DFT results

With HISS, we obtain for a neutral Ti vacancy (site 2 of 3) in NbTi3O8 (space group Pmm2) (24-atom cell) (remark: doubtful: a missing or small moment may come from starting with too little spin, or none) a mean density of states in a window of roughly ±0.4 eV centred on E$_{F}$ of 0.355 states/eV per atom.
With LDA, we obtain for trigonal Sc$_{6}$IrTe$_{2}$ (space group P31m) a mean density of states in a window of roughly ±0.4 eV centred on E$_{F}$ of 1.087 states/eV per atom.
Calculations on monoclinic CaSc$_{2}$Cu$_{9}$ (space group C2/m) with HSE06 (remark: doubtful: the k-mesh, or the interpolation on it, may be too coarse) yield a mean density of states in a window of roughly ±0.4 eV centred on E$_{F}$ of 0.469 states/eV per atom.
Calculations on magnesium on the silver site ($\mathrm{Mg_{Ag}}$) in tetragonal Pt$_{6}$AgIn (space group P4/mmm) (1 in every 4 substituted) with HISS yield a mean density of states in a window of roughly ±0.4 eV centred on E$_{F}$ of 0.625 states/eV per atom.
Calculations on orthorhombic RhPt$_{2}$Zn (space group Cmmm) with WC yield a mean density of states in a window of roughly ±0.4 eV centred on E$_{F}$ of 0.769 states/eV per atom.
With HSE06, we obtain for platinum on the iridium site ($\mathrm{Pt_{Ir}}$) in trigonal IrAl$_{6}$Si$_{2}$ (space group P31m) (1 in every 6 substituted) (remark: doubtful) a mean density of states in a window of roughly ±0.4 eV centred on E$_{F}$ of 0.217 states/eV per atom.
With r2SCAN, we obtain for Sc3GeN (space group Cmcm) a mean density of states in a window of roughly ±0.4 eV centred on E$_{F}$ of 0.622 states/eV per atom.
Calculations on a neutral tin antisite on the indium site ($\mathrm{Sn_{In}}$) in cubic InNiSn (space group F$\bar{4}$3m) (24-atom simulation cell) with SCAN yield a mean density of states in a window of roughly ±0.4 eV centred on E$_{F}$ of 0.360 states/eV per atom.
With HSE06, we obtain for trigonal Mg$_{3}$Y$_{3}$Pt$_{2}$Al (space group P31m) a mean density of states in a window of roughly ±0.4 eV centred on E$_{F}$ of 0.597 states/eV per atom.
With BLYP, we obtain for tetragonal Pt$_{2}$CuZn (space group P4/mmm) a mean density of states in a window of roughly ±0.4 eV centred on E$_{F}$ of 0.517 states/eV per atom.
With HSE12s, we obtain for a neutral vacant zinc site ($\mathrm{Va_{Zn}}$) in cubic ScCo$_{4}$Zn (space group F$\bar{4}$3m) (24-atom simulation cell) a mean density of states in a window of roughly ±0.4 eV centred on E$_{F}$ of 0.367 states/eV per atom, a spin polarisation in the vicinity of the Fermi level of -11.95 %, a total magnetic moment per cell of 25.96 μ_B and a maximum atom-resolved spin moment of 2.090 μ_B.
Calculations on trigonal TiPt$_{4}$Se$_{5}$Te$_{5}$ (space group P3m1) with vdW-DF-C09 yield a mean density of states in a window of roughly ±0.4 eV centred on E$_{F}$ of 0.432 states/eV per atom, a spin polarisation in the vicinity of the Fermi level of 2.11 % and a maximum atom-resolved spin moment of 0.056 μ_B.
Calculations on monoclinic La$_{4}$Pd$_{4}$ZnSn$_{3}$ (space group Pm) with rev-vdW-DF2 yield a mean density of states in a window of roughly ±0.4 eV centred on E$_{F}$ of 0.618 states/eV per atom.
Calculations on boron on the carbon site ($\mathrm{B_{C}}$) (site 1 of 2) in hexagonal Ti$_{4}$AlC$_{3}$ (space group P6$_{3}$/mmc) (B doping level: 5.56%) with TM yield a mean density of states in a window of roughly ±0.4 eV centred on E$_{F}$ of 0.294 states/eV per atom.
Calculations on a neutral Cu vacancy (11-fold site) in Cu3In2 (space group P-3m1) (45-atom cell) with HSE06 yield a mean density of states in a window of roughly ±0.4 eV centred on E$_{F}$ of 0.177 states/eV per atom.
With r2SCAN+SOC, we obtain for a neutral Hf vacancy in Ti2Al2Hf2C5 (space group R-3m) (33-atom cell) (remark: doubtful: the average over energy may be far from the value at the Fermi level itself, and can even change the other way) a mean density of states in a window of roughly ±0.4 eV centred on E$_{F}$ of 0.198 states/eV per atom.